3C-SiC; non-SCC DFTB (tight binding); energy relative to the P63mc phase: -5.37 meV atom⁻¹